Simulation summary

At the PBEsol+D3(BJ) level, the (11-20) surface of rhombohedral ordered Ga0.75Al0.25P0.75Sb0.25 (space group No. 160) (t_film = 9.9 Å) shows an electron affinity of 4.27 eV. According to MGGAC, the (11-20) surface of InGaAlAs3 (space group P3m1) (4.1 Å film) has an electron affinity of 3.58 eV. According to HSE06 hybrid DFT, the (100) surface of tetragonal LiCdPSe4 (space group No. 82) (t_film = 15.4 Å) has an electron affinity of 3.60 eV. At the DFT-LDA level, an atomically thin sheet of hexagonal AlB2N3 (space group No. 193) (1 layer thick) shows an electron affinity of 1.80 eV. At the r2SCAN meta-GGA level, a film with its surfaces parallel to the (110) planes of Rb3Bi (~10 Å thick, outermost Rb replaced by K) shows an electron affinity of 2.71 eV. At the r²SCAN+D3(BJ) level, the (11-20) surface of rhombohedral RbLaSe2 (space group No. 166) (t_film = 8.8 Å) shows an electron affinity of 1.92 eV. According to DFT (PBEsol), the (11-20) surface of rhombohedral SrNiF6 (space group No. 166) (t_film = 7.1 Å) has an electron affinity of 7.35 eV. According to mTASK, an atomically thin sheet of monoclinic Hf2SnS5Se (space group No. 8) (1 layer thick) has an electron affinity of 4.98 eV. At the r2SCAN meta-GGA level, the (001) surface of orthorhombic Ba5P4 (space group No. 64) (t_film = 12.5 Å) shows an electron affinity of 1.10 eV. According to LAK, the (11-20) surface of In4GaAs5 (space group R3m) (8.5 Å film) has an electron affinity of 3.84 eV. At the HSE06 hybrid DFT level, the (010) surface of orthorhombic lithium aluminum diselenide (LiAlSe2) (space group No. 33) (t_film = 8.3 Å) shows an electron affinity of 2.93 eV. According to DFT-LDA, the (110) surface of monoclinic AgAsO3 (space group No. 12) (t_film = 12.2 Å) has an electron affinity of 6.13 eV. At the HSE06 hybrid DFT level, Se at the Te position (SeTe) in a sheet of Li2TeI6 (substituted fraction x = 1/7) shows an electron affinity of 4.30 eV. At the r²SCAN+rVV10 level, an atomically thin sheet of orthorhombic SrThBr6 (space group No. 51) (1 layer thick) shows an electron affinity of 4.08 eV. According to DFT (PBEsol), the (110) surface of Mg5ZnO6 (space group P-4m2) (7.9 Å film) has an electron affinity of 3.13 eV. According to HSE06 hybrid DFT, the (100) surface of orthorhombic Cu2SiSe3 (space group No. 36) (t_film = 17.2 Å) has an electron affinity of 3.46 eV. At the r2SCAN meta-GGA level, the (11-20) surface of rhombohedral KCuCl2 (space group No. 166) (t_film = 9.7 Å) shows an electron affinity of 1.88 eV. At the r2SCAN meta-GGA level, Te substituting for S (site 2 of 3) in a sheet of HfPt2S3Se3 (1 in 9) shows an electron affinity of 4.61 eV. At the HSE06 hybrid DFT level, the (100) surface of tetragonal ordered Mg0.2Cd0.8S (space group No. 119) (t_film = 6.2 Å) shows an electron affinity of 3.60 eV. At the r2SCAN meta-GGA level, the (001) surface of monoclinic ZrSi2O6 (space group No. 15) (t_film = 10.2 Å) shows an electron affinity of 2.60 eV. At the MGGAC level, the (010) surface of monoclinic Ca4PBr5 (space group No. 12) (t_film = 8.3 Å) shows an electron affinity of 1.92 eV. According to DFT (PBEsol), the (010) surface of monoclinic Rb4Au2O (space group No. 12) (t_film = 6.5 Å) has an electron affinity of 1.79 eV. At the rVV10 level, an atomically thin sheet of monoclinic MoReS4 (space group No. 6) (2-layer-thick film) shows an electron affinity of 4.64 eV. According to LDA+SOC, an atomically thin sheet of rhombohedral ordered GeSe0.5Te0.5 (space group No. 160) (1 layer thick) (remark: doubtful) has an electron affinity of 3.72 eV.